Simulation summary

Calculations on a film with its surfaces parallel to the (100) planes of ordered GaAs$_{0.4}$Sb$_{0.6}$ (roughly 8 Å in thickness, a {110} face of the cubic parent, outermost arsenic substituted with phosphorus) with HSE06 yield an ionization potential of 5.16 eV.
Calculations on a nanosheet of ZrSn$_{2}$Se$_{6}$ [#12] (1L nanosheet) with HSE03 yield an ionization potential of 6.32 eV.
With WC, we obtain for the (11-20) surface of Pb2SnS2Se [P3m1] (6.4 Å film) an ionization potential of 4.35 eV.
Calculations on a nanosheet of ordered WS$_{1.5}$Se$_{0.5}$ [#8] (3-layer-thick film) with LDA (remark: doubtful) yield an ionization potential of 5.75 eV.
With HSEsol, we obtain for a nanosheet of PbAs$_{2}$Se$_{2}$Te$_{2}$ [#166] (2-layer-thick film) an ionization potential of 5.32 eV.
Calculations on the (100) surface of θ-Al2O3 [C2/m] (17.2 Å film) with HSE06@PBE yield an ionization potential of 8.19 eV.
With HSEsol, we obtain for a (11$\bar{2}$0) slab of B$_{2}$NP [#160] (10.2 Å slab) (remark: doubtful: the step to a band edge, which was taken from another method's bands, may not hold here) an ionization potential of 5.22 eV.
Calculations on the (010) surface of In4P2AsSb [Cm] (8.7 Å film) with GGA-PBE yield an ionization potential of 4.95 eV.
Calculations on a nanosheet of gallium monotelluride [#160] (2-layer-thick film) with PBE+D3(BJ) (remark: doubtful) yield an ionization potential of 4.88 eV. Measurements on GaTe (C2/m) find an ionisation energy of 4.95 eV.
Calculations on a nanosheet of zirconium triselenide [#11] (1L nanosheet) with r²SCAN+rVV10 yield an ionization potential of 5.64 eV.
Calculations on a nanosheet of ZrSnS$_{4}$ [#10] (1L nanosheet) with LDA yield an ionization potential of 6.69 eV.
With LDA+U, we obtain for a nanosheet of chromium(III) oxide chloride [#59] (1L nanosheet) an ionization potential of 6.53 eV.